compound & symmetry & system & functional & remark & calculated band gap [eV] \\
\hline
tetragonal Ti$_{4}$Ru$_{5}$Al intermetallic & P4/mmm & ε = +2.4% along [100], all other strain components zero & OFR2 & - & 0.0 \\
tetragonal Mn$_{2}$Fe$_{3}$Ni$_{2}$ intermetallic & I4mm & (110) plane strained biaxially by -3% & PBEsol & doubtful & 0.0 \\